DFT results

Within HSE06 on r2SCAN geometries, an In atom (bonded to 6 O; 3.14 Å from the defect) at interstitial H (charge +1; as a hydroxyl; nearest metals Ga at 2.3 Å, Zn at 2.6 Å, Zn at 2.7 Å, Ga at 2.9 Å and In at 3.1 Å) in low-density amorphous InGaZnO4 (5.53 g/cm³) (remark: such values missed their lab check, which had only other elements; a learned potential made the glass) is found to have a quadrupole coupling C_Q of ¹¹⁵In of 257 MHz.
Within r2SCAN ΔSCF on r2SCAN+rVV10 geometries, a Si atom (bonded to 2 Cl, and to 3 Ru of the surface) of intact adsorbed SiCl2 on clean Ru(0001) (coverage 0.99 per nm²) (remark: not checked against measurements; at best metastable, as a reacted form is lower) is found to have a core-level Si 2p3/2 binding-energy shift (relative to Si bonded to 2 Cl in gaseous SiCl2, after adding the adsorbate-free surface's work function) of -4.10 eV, an initial-state part of the Si 2p3/2 shift (relative to Si bonded to 2 Cl in gaseous SiCl2, after adding the adsorbate-free surface's work function) of -0.33 eV and a final-state (screening) part of the Si 2p3/2 shift (relative to Si bonded to 2 Cl in gaseous SiCl2, after adding the adsorbate-free surface's work function) of -3.77 eV.
One CO2 molecule in a-C:H network whose H atomic fraction is 36% (represented by C96H54) was studied in r2SCAN on r2SCAN+rVV10 geometries (remark: not checked against measurements; the glass is a bond-switching model; for the intact gas, which may also react with the glass), where its solution energy at the lowest site (from the free gas, negative if bound, median over 5 cells) equals -0.10 eV.
Titanium-site gallium in rutile (titanium dioxide) (charge +1, spin 1, about Cs symmetry, nucleus: Ga with 6 O at 1.93 to 2.02 Å, part of the defect, 2.02 Å from the atom with the most spin) was studied in HSE06, where its quadrupole coupling eQVzz/h of ⁶⁹Ga equals 6.10 MHz, its field-gradient asymmetry η equals 0.31, its net spin on the atom (in its Voronoi cell) equals -0.013 electrons, its net s spin on the atom (in its PAW sphere) equals -0.007 electrons, its net p spin on the atom (in its PAW sphere) equals -0.012 electrons and its net d spin on the atom (in its PAW sphere) equals -0.001 electrons.